Calculated properties

compound & system & functional & remark & result \\
\hline
isolated neutral Sc–Ag atom pair & lowest state found, V(r)/(Z_1Z_2e²/4πε_0r) & scalar-relativistic r2SCAN & not checked against measurements & V(r)/[Z₁Z₂e²/(4πε₀r)] at a separation of 1.2 Å 0.00438; V(r)/[Z₁Z₂e²/(4πε₀r)] at a separation of 1.3 Å 0.00307; V(r)/[Z₁Z₂e²/(4πε₀r)] at a separation of 1.4 Å 0.00213; V(r)/[Z₁Z₂e²/(4πε₀r)] at a separation of 1.5 Å 0.00146; V(r)/[Z₁Z₂e²/(4πε₀r)] at a separation of 1.6 Å 0.000970; V(r)/[Z₁Z₂e²/(4πε₀r)] at a separation of 1.8 Å 0.000371 \\
clean Ru(10$\bar{1}$0) surface & reaction H2 → H* + H*, 0.92 nm² supercell, gas pressure 10 Pa & transition-state theory on optB88-vdW//r2SCAN+rVV10 & r2SCAN+rVV10 missed its lab check on barriers; its electronic state is in doubt; no saddle was found; r2SCAN+rVV10's magnetism here may be an artefact & log10 of the reaction probability at 250 °C 0.0 \\
a-InGaZnO$_{4}$ functionalized with OH at 6.9 groups/nm² & C atom (in C2H7InNO; bonded to 3 H and N; one of 2 alike) of the adsorbed product of the step O-In(NMe2)2* + H2O → O-In(NMe2)(OH)* + HNMe2 (earlier: In(NMe2)3 monomer binds at O-H and loses NMe2 as HNMe2), surface concentration Γ = 0.86 nm⁻² & HSE06 ΔSCF on r2SCAN+rVV10 geometries & its lab check passed, but had no case like this; one small patch, and a learned potential made the glass; the surface is metastable, as it has a lower form; the product may have lower forms & C 1s core ionization energy (relative to the vacuum level of the surface with no adsorbate, calibrated using one experimental peak) 290.83 eV \\
amorphous SiO$_{2}$ with 4.1 OH per 100 Å² of surface & Mo(CO)6 adsorbed on a full inhibitor layer of acetic acid (bound by AcOH + OH* → C2H3O2* + H2O; 3.4 per nm²), less one molecule per cell,, in-plane cell area 1.45 nm² & transition-state theory on optB88-vdW//r2SCAN+rVV10 & not checked against measurements; one patch of a glass that a learned potential made; the slab has a lower form; with estimated vibrations & Arrhenius activation energy for molecular desorption (250 °C) 0.67 eV; log10(k$_{des}$/s⁻¹) for molecular desorption at 150 °C 8.5; log10(k$_{des}$/s⁻¹) for molecular desorption at 250 °C 10.0; log10(k$_{des}$/s⁻¹) for molecular desorption at 350 °C 11.0 \\
monoclinic HfO$_{2}$ & fluorine–silicon complex ($\mathrm{F_{O}}$–$\mathrm{Si_{Hf}}$), ground-state configuration in each charge state & HSE06 & not checked against measurements & formation enthalpy change ΔH$_{f}$ of the defect (q = -1, E$_{F}$ = E$_{VBM}$) at -1.5% hydrostatic volumetric strain 175 meV; formation enthalpy change ΔH$_{f}$ of the defect (q = -1, E$_{F}$ = E$_{VBM}$) at +1.5% hydrostatic volumetric strain -159 meV; change in defect formation energy at -2% biaxial strain in the (001) plane for charge state -1, with the Fermi level at the VBM 124 meV; change in defect formation energy at +2% biaxial strain in the (001) plane for charge state -1, with the Fermi level at the VBM -273 meV; strain-induced shift in formation energy for charge state q = -1 with E$_{F}$ at the valence band maximum, uniaxial stress along [100], ε = -1% 106 meV; strain-induced shift in formation energy for charge state q = -1 with E$_{F}$ at the valence band maximum, uniaxial stress along [100], ε = +1% -113 meV \\
dissociation of adsorbed CCHCHCHCHC into adsorbed CHCHCHC and adsorbed CHC on the Ru/Si-terminated (110) surface of CsCl-type RuSi & - & harmonic transition-state theory on r2SCAN+rVV10//rev-vdW-DF2 & the same calculation in rev-vdW-DF2 missed its lab check on barriers & log10 k$_{fwd}$ (s⁻¹) at 200 °C -1.6; log10 k$_{fwd}$ (s⁻¹) at 300 °C 1.0; log10 k$_{fwd}$ (s⁻¹) at 400 °C 2.8; base-10 logarithm of the per-site reverse rate constant in s⁻¹ at 300 °C and unit coverages 6.1 \\
bare Mo(110) & In atom (in CH3In; bonded to C, and to 4 Mo of the surface) of reacted InMe3 (split into CH3In (on Mo) and 2 × CH3 (on Mo)), coverage 0.89 per nm² & RPBE ΔSCF on r2SCAN+rVV10 geometries & not checked against measurements; other products may be lower & core-level In 3d5/2 binding-energy shift (relative to In bonded to 3 C in gaseous InMe3, after adding the adsorbate-free surface's work function) -2.45 eV \\
SiF_ads → F_ads + Si_ads on the (211) surface of rhodium & - & harmonic transition-state theory on RPBE//rev-vdW-DF2 & - & log10 k$_{fwd}$ (s⁻¹) at 200 °C -5.5; log10 k$_{fwd}$ (s⁻¹) at 300 °C -2.2; log10 k$_{fwd}$ (s⁻¹) at 400 °C 0.1; base-10 logarithm of the per-site reverse rate constant in s⁻¹ at 300 °C and unit coverages 6.8 \\